Simulation summary

r2SCAN+rVV10 gives Nb$_3$Te$_4$S$_2$ (C2/m) a formation energy of -0.76 eV atom⁻¹.
r²SCAN gives NaSr7Rh8Te8O48 (C2) a formation energy of -1.55 eV atom⁻¹.